First-principles data

Crystal, Symmetry, System, Method, Result
cubic MoCo₂, Fd3̄m, [001] axis strained uniaxially by +1.5%, LAK, density of states within about 0.2 eV of the Fermi energy 0.659 states/eV per atom; spin polarisation of the electronic states near the Fermi level -31.15 %; largest atomic spin magnetic moment 1.931 μB
GeC, P63/mmc, started as NiAs type, LDA, density of states within about 0.2 eV of the Fermi energy 0.259 states/eV per atom; mean carrier speed at the Fermi energy 6.680 10⁵ m/s